DFT results

Within DFT-r2SCAN, ZrSnO4 (space group Cmmm) is found to have a mean discharge potential against lithium with a lower cut-off of 1.5 V of 1.82 V, a specific capacity for lithium down to 1.5 V of 326 mAh/g, a relative volume change upon reaction with lithium down to 1.5 V of 56 % and a fraction of the capacity that full reduction of Sn could account for of 100 %.